Calculations on Ta₂MnO₆ (P3̄1m) with r2SCAN+U yield a ΔEf of -2.9 eV/atom.
Calculations on In₂ErPmTe₄ (P2/m) with r2SCAN+rVV10 yield a ΔEf of -1.1 eV/atom.
With r2SCAN+rVV10, we obtain for HfAg₄Se₄ (I4̄2m) a ΔEf of -0.5 eV/atom.
Calculations on IrSnS₃ (P2₁/m) with r2SCAN+rVV10 yield a ΔEf of -0.4 eV/atom.
With DFT-r2SCAN, we obtain for Li4GeRuO6 (C2) a ΔEf of -1.9 eV/atom.
With DFT-r2SCAN, we obtain for ZnCo₃Mn (Cmcm) a ΔEf of 0.0 eV/atom.
With DFT-r2SCAN, we obtain for YAs₃O₉ (Cc) a ΔEf of -1.8 eV/atom.
Calculations on MgAu5Zn6 (Immm) with DFT-r2SCAN yield a ΔEf of -0.2 eV/atom.